{"compound": "SrHfSe6", "system": "neutral Se vacancy (13-fold site) in a sheet, 32-atom cell, from the pure elements", "method": "PET-MAD-S 1.6 (machine-learned potential)", "formation energy [eV]": 1.63}
{"compound": "Ta3WMo2", "space_group": "Amm2, #38", "system": "neutral tantalum vacancy defect (Vac(Ta)) (next to 4 Mo, 8 Ta and 2 W), 24-atom host supercell, chemical potentials taken from the elemental phases", "method": "PBEsol", "formation energy [eV]": 3.60}
{"compound": "BiSbTe3", "system": "neutral bismuth-on-tellurium antisite defect (Bi(Te)) (next to 1 Bi and 2 Sb) in a sheet, 20-atom host supercell, chemical potentials taken from the elemental phases", "method": "PBE", "formation energy [eV]": 0.97}
{"compound": "Cs2AgInBr3Cl3", "space_group": "Fmm2", "system": "neutral Cl vacancy (4-fold site), 30-atom cell, from the pure elements", "method": "MACE-MPA-0 (machine-learned potential)", "formation energy [eV]": 1.78}
{"compound": "WMo3N4", "space_group": "P-3m1", "system": "neutral C interstitial, 32-atom cell, from the pure elements", "method": "RPBE", "remark": "doubtful: it includes the strain energy of another functional's geometry", "formation energy [eV]": 5.27}
{"compound": "nickel monosilicide (NiSi)", "space_group": "Pmmn, #59", "system": "neutral interstitial oxygen atom (O(i)), supercell of 32 atoms, under silicon-rich conditions", "method": "PBEsol", "formation energy [eV]": 0.61}
{"compound": "InGaO3", "space_group": "R3c, #161", "system": "neutral indium-on-gallium antisite defect (In(Ga)), 40-atom host supercell, chemical potentials taken from the elemental phases", "method": "PBEsol", "formation energy [eV]": 1.02}
{"compound": "Ga4PAs2Sb", "space_group": "P3m1, #156", "system": "neutral gallium vacancy defect (Vac(Ga)) (next to 1 As and 3 Sb), 32-atom host supercell, chemical potentials taken from the elemental phases", "method": "PBE", "formation energy [eV]": 1.43}